When trigonal Pb2Al6SnSi6O24 (P3) is calculated with r²SCAN, the calculated bandgap is 4.7 eV.
We ran the study of a defect (r2SCAN+rVV10, against HSE06's band edges) on N-site C in trigonal ZrSi2N4 (P-3m1) and found that its defect formation energy for a midgap Fermi level, minimized over the allowed atomic chemical potentials is 1.86 eV.
We ran r2SCAN+rVV10 on BiScO4 (P2/c) and found that its volumetric mass density is 7.04 g/cm3, its energy relative to competing phases is 18 meV per atom and its atomisation energy per atom is 5.23 eV/atom.
When trigonal NaLiNb2Te4 (P-3m1) is calculated with HSE, the calculated direct band gap is 1.20 eV and the calculated SOC-corrected band gap is 0.81 eV.
When CdPd2Te6 (Pbca) is calculated with r2SCAN+rVV10, the B_0 is 64 GPa.
When HgCd4S5 (R3m) is calculated with r2SCAN+rVV10, the volumetric mass density is 5.35 g/cm3, the energy relative to competing phases is 12 meV per atom and the atomisation energy per atom is 2.81 eV/atom. When HgCd4S5 (phase not stated) is measured, the density is 5.492 g/cm³ (orthorhombic, calculated from X-ray cell).
We ran r²SCAN on the (210) surface of MnP-type cobalt arsenide and found that its surface energy per unit area is 1.1 J/m^2.
When triclinic Na7CuSi8O8N8 (P1) is calculated with derived from HSE06, and from the study of self-trapping (r2SCAN+rVV10, with the carrier's self-interaction removed), with any spin-orbit correction, the calculated band gap (including any spin-orbit correction) minus the self-trapped hole level depth is 1.87 eV.
We ran r²SCAN on rhombohedral Sc15VRu8OsPt7 (R3m) and found that its mean atomic volume is 17 Å3/atom.
We ran r²SCAN on the (20-21) surface of hexagonal Co3RhSn4 (P-62m) and found that its work function Φ is 4.4 eV.
We ran LAK on Sc24GeTe11S24 (Pmmm) and found that its E_f is -1.8 eV/atom.
When monoclinic Mg5SnV12O36 (C2/m) (spin-restricted) is calculated with r²SCAN, the E_f is -2.6 eV/atom.
When triclinic Ca16Hf15TeO48 (P1) is calculated with PBE0, the volumetric mass density is 6.84 g/cm3 and the energy relative to competing phases is 24 meV per atom.
We ran r²SCAN on trigonal LaTiTaO6 (P-31m) and found that its total magnetic moment per atom is 0.0 Bohr magnetons per atom.
We ran r²SCAN on monoclinic Sc3C2 (C2/m) and found that its mean atomic volume is 16 Å3/atom.
When the Cu interstitial in monoclinic Zn3In36CrN40 (Pm) is calculated with r²SCAN (remark: may include the filling of a band), the E_b of one added Cu atom is -0.70 eV.